DFT results

Mg substituting for Na in Na2Ti2Sb2O in I4/mmm (25% Mg) was studied in GGA-PBE, where its N(E) within ~0.4 eV of E_F equals 0.500 states/eV per atom.
Within GGA-PBEsol, the (11-20) surface of HfZr2S6 in P-3m1 (7.0 Å film) is found to have a specific surface energy of 0.36 J m⁻².
Within r2SCAN+rVV10, a (10-10)-oriented surface of Br5Mg4P in P-62m, No. 189 (6.8 Å slab) (remark: doubtful: it includes the strain energy of another functional's geometry) is found to have a specific surface energy of 0.21 J m⁻².
A (11-20)-oriented surface of ferroelectric lithium metatantalate (10.4 Å slab) was studied in SevenNet-l3i5 (machine-learned potential), where its specific surface energy equals 1.12 J m⁻².
Within PET-MAD-S 1.6 (machine-learned potential), a (010)-oriented surface of AsNb2P in Pc, No. 7 (14.3 Å slab) is found to have a specific surface energy of 1.93 J m⁻².
Within MACE-MPA-0 (machine-learned potential), NbO5Ta in P-1, No. 2 is found to have a Nb2O5–Ta2O5 mixing energy (C2/c endmembers as reference) of 0.471 meV atom⁻¹.
A (11-20)-oriented surface of AgBiS2 (silver bismuth sulphide) in R-3m, No. 166 (6.2 Å slab) was studied in GGA-PBE (remark: doubtful: it includes the strain energy of another functional's geometry), where its specific surface energy equals 0.40 J m⁻².
A (10-10)-oriented surface of AgCl (silver monochloride) in P6_3mc, No. 186 (7.3 Å slab) was studied in HSE06@PBE, where its EA equals 4.43 eV. In experiments on AgCl (Fm-3m), the electron affinity is 3 eV.
A (0001)-oriented surface of CCr2N in P-3m1, No. 164 (8.1 Å slab) was studied in WC, where its magnetic moment per atom equals 0.00 Bohr magnetons per atom.
Within GGA-PBEsol, a (010)-oriented surface of AsGa3NP in Cm, No. 8 (3.7 Å slab) is found to have an E_vac − E_VBM of 5.60 eV.
orthorhombic argentic fluoride was studied in revPBE+D3(BJ), where its N(E) within ~0.4 eV of E_F equals 0.537 states/eV per atom.
Within PBEsol0, GeO2Sn in P4/nmm, No. 129 is found to have a calculated maximum bandgap in the neighbourhood of the Fermi energy of 2.167 eV and a calculated ε(lowest unoccupied) − ε(highest occupied) of 2.167 eV.
A (10-10)-oriented surface of CSi2 in P-3m1, No. 164 (11.1 Å slab) was studied in rev-vdW-DF2 (remark: doubtful: it includes the strain energy of another functional's geometry), where its specific surface energy equals 1.28 J m⁻².
Within LDA, CoNi2 in P-3m1, No. 164 is found to have an average volume per atom of 10.0 Å3/atom.
Within LDA, a neutral In vacancy in AlInPSb in R3m, No. 160 (28-site supercell) (remark: doubtful) is found to have a total spin moment m_s of the cell of 1.004 μB.
Cd6S2SeTe3 in Cm, No. 8 was studied in Stillinger-Weber (force field), where its Voigt–Reuss–Hill shear modulus equals 26.09 GPa, its isotropic Young's modulus in the Voigt–Reuss–Hill (VRH) scheme equals 66.44 GPa, its highest Gamma-point phonon wavenumber of the calculated cell equals 353.6 1/cm and its Cd6S5Se–Cd6Te5Se mixing energy (Cm endmembers as reference) equals 21.66 meV atom⁻¹.